Calculated properties

compound  space group  system  functional  remark  result
TiTe2  P63mc  -  r2SCAN  -  density of states N(E) averaged over approximately E<sub>F</sub> ± 0.2 eV 0.433 states/eV per atom
TaNb2O6  P42/mnm  (101) surface, 8.6 Å film  optB88-vdW  -  density of states N(E) averaged over approximately E<sub>F</sub> ± 0.2 eV 0.394 states/eV per atom
CaAuZn<sub>2</sub>  Cmcm  (001) slab, 10.2 Å thick film  r2SCAN  doubtful  density of states N(E) averaged over approximately E<sub>F</sub> ± 0.2 eV 0.452 states/eV per atom
VPd  Pnma  (110) surface, 9.8 Å film  r2SCAN  doubtful: the cells may be in different spin or electronic states, so their differences needn't come from the stated change  density of states N(E) averaged over approximately E<sub>F</sub> ± 0.2 eV 0.827 states/eV per atom
Mn<sub>3</sub>Ni  I4/mmm  (100) slab, 3.5 Å thick film  PBEsol  doubtful  density of states N(E) averaged over approximately E<sub>F</sub> ± 0.2 eV 0.777 states/eV per atom; spin polarization P close to the Fermi level -44.47 %
Hf<sub>2</sub>RuSi<sub>2</sub>  P4/mbm  -  TM  -  density of states N(E) averaged over approximately E<sub>F</sub> ± 0.2 eV 0.342 states/eV per atom
Sc5Cu4Al  P4/mmm  (110) surface, 9.1 Å film  r2SCAN  -  density of states N(E) averaged over approximately E<sub>F</sub> ± 0.2 eV 0.841 states/eV per atom
Ba<sub>4</sub>Mg<sub>5</sub>La  P4/mmm  (110) slab, 8.9 Å thick film  PBEsol  -  density of states N(E) averaged over approximately E<sub>F</sub> ± 0.2 eV 1.275 states/eV per atom
PdAg  P-6m2  (11-20) slab, 4.2 Å thick film  optB88-vdW  -  density of states N(E) averaged over approximately E<sub>F</sub> ± 0.2 eV 0.850 states/eV per atom
Y2TeSe  P4mm  -  PBEsol  -  density of states N(E) averaged over approximately E<sub>F</sub> ± 0.2 eV 0.479 states/eV per atom; average band velocity magnitude at E<sub>F</sub> 5.618 10⁵ m/s
Ag2PdSn  P-6m2  (11-20) surface, 7.5 Å film  HLE17  doubtful  density of states N(E) averaged over approximately E<sub>F</sub> ± 0.2 eV 0.443 states/eV per atom
MnSbTe  P21/c  (001) surface, 8.9 Å film  BEEF-vdW  doubtful  density of states N(E) averaged over approximately E<sub>F</sub> ± 0.2 eV 0.446 states/eV per atom; spin polarization P close to the Fermi level 8.70 %; maximum site-projected spin moment 3.243 μ_B
Sc<sub>2</sub>SiSe  R-3m  (11-20) slab, 5.7 Å thick film  LDA  -  density of states N(E) averaged over approximately E<sub>F</sub> ± 0.2 eV 0.938 states/eV per atom
V<sub>2</sub>Pt  I4/mmm  (001) slab, 11.8 Å thick film  GAM  -  density of states N(E) averaged over approximately E<sub>F</sub> ± 0.2 eV 1.465 states/eV per atom
Y2Ni2Sn  -  (010) film, about 11 Å thick, with Pd for the outermost Ni  PBEsol  -  density of states N(E) averaged over approximately E<sub>F</sub> ± 0.2 eV 0.710 states/eV per atom
SrIr<sub>4</sub>In<sub>6</sub>  I-42m  (001) slab, 10.0 Å thick film  r2SCAN  -  density of states N(E) averaged over approximately E<sub>F</sub> ± 0.2 eV 0.779 states/eV per atom